We ran DFT-PBE on CsCl-type CsAu [Pm-3m] (-2% uniaxial strain along [110]) and found that its static dielectric constant is 10.
When sulfur (S) [P3$_{2}$21] (at 4.5 GPa) is calculated with PBE+D3(BJ), the static dielectric constant is 11. Experiment gives S (Fddd) at ambient pressure a static permittivity of 4.2 (289 K).